Calculated properties

## near-interface C dangling bond (three C–Si back bonds) in polar-face 4H-SiC/SiO₂ after O addition, depth 0.9 Å in the 4H-SiC, SiO₂ on C-face (0001̄), interface 2
TASK results
remark: one site in one model; a lower structure may be missing; the same calculation in HSE06 missed its lab check
transition level above valence band of 4H-SiC (+1/0): 0.40 eV